{"formula": "gas-phase abstraction Ru(CH2CHCH2)2(cod) + H → Ru(cyclo[CH2CH2CHCHCH2CHCHCH])(CH2CHCH2)2 + H2", "case": "cod: 1,5-cyclooctadiene", "xc": "r²SCAN-D4//ωB97X-D3(BJ)", "remark": "the same calculation in ωB97M-V missed its lab check on activation energies", "activation enthalpy at 298 K (from separated reactants, doublet path) [kJ/mol]": -17.2}
{"formula": "alpha-aluminum oxide", "case": "Al-site Re (ReAl), charge +2, spin 1, about C1 symmetry, nucleus: Re with 6 O at 1.88 to 2.00 Å, part of the defect and with the most spin", "xc": "r²SCAN on HSE06 geometries", "net spin on the atom (in its Voronoi cell) [electrons]": 1.432}
{"formula": "the reaction H2* → 2 H* on Al/Ir-terminated IrAl(110) precovered with 3.9 Al per nm²", "case": "1.02 nm² cell", "xc": "r²SCAN+rVV10//rev-vdW-DF2", "remark": "the same calculation in rev-vdW-DF2 missed its lab check on clean surfaces' barriers; the clean surface's value is doubtful; it binds differently on the clean surface", "energy of the transition state less that on the clean surface, both relative to the gas [eV]": 1.13}
{"formula": "ZnInGaO4 (indium gallium zinc oxide)", "sg": "R3m", "case": "Zn-site Zr (ZrZn), ordered model, charge +2, no free-carrier scattering, 1e20 defects/cm³, 300 K, relaxation-time approximation", "xc": "HSE06 (partly with r²SCAN force constants) + T-matrix and Boltzmann transport", "remark": "the same calculation in r2SCAN missed its lab check on dopants that give free carriers; the defect's scattering is probably a little low; the real, disordered material conducts heat much less well", "phonon mean free path (below which 50% of the heat is carried) [nm]": 180}
{"formula": "H-terminated Si(001)-(2×1) except at the reaction site", "case": "reaction PH2C(CH3)3(g) → PH2* + C(CH3)3* (dissociative adsorption) at the two atoms of one dimer (bare Si and bare Si), 2.36 nm² cell", "xc": "RPBE//r²SCAN+rVV10", "remark": "not checked against measurements", "adsorption energy before reaction (negative if bound) [eV]": -0.59, "reaction energy (from the separated reactants to the product) [eV]": -1.52}
{"formula": "hydroxylated anatase TiO2(001) surface (4.7 terminal OH/nm²)", "case": "surface O atom (bonded to Ti, and to Ti of the adsorbate; level with the adsorbate-free surface's top heavy atom) beside the adsorbed product of the step O-H* + TiF4 → O-TiF3* + HF, coverage 0.78 per nm²", "xc": "PBEsol ΔSCF on r²SCAN+rVV10 geometries", "remark": "its lab check passed, but had no case like this; the real surface's full reconstruction is left out; the product may have lower forms", "core-level O 1s binding energy (from the vacuum level of the adsorbate-free surface, calibrated to one measured line) [eV]": 535.83, "core-level O 1s binding-energy shift (relative to the substrate's own line) [eV]": 0.14}
{"formula": "otherwise clean Ge(001)-2×1", "case": "reaction Ga(C2H5)2* → GaC2H5* + H* + C2H4(g) (β-hydride elimination; the group's β H atom goes to a surface Ge atom that is three or more bonds from its site) at the two atoms of one dimer (Ge-Ga(C2H5)2 and Ge-H), 2.56 nm² cell", "xc": "rev-vdW-DF2//r²SCAN+rVV10", "remark": "not checked against measurements; the surface rearranged as it relaxed", "reaction energy (to the separated products) [eV]": 0.67, "reaction energy (to the adsorbed products, before desorption) [eV]": 0.34, "desorption energy of the gaseous product [eV]": 0.33}
{"formula": "reaction Mo(PhMe)2* → Mo(cyclo[C(CH2)CHCHCHCHCH])(PhMe)* + H* on Mo(110) precovered with 9.1 H per nm²", "case": "1.75 nm² cell", "xc": "harmonic transition-state theory on rev-vdW-DF2", "remark": "this method missed its lab check on clean surfaces' barriers; any barrier to entering the layer is left out; may be too fast, as any rise to the separated fragments isn't counted", "log10 of the reaction probability per collision from the gas (300 °C, if the layer doesn't block it)": 0.0}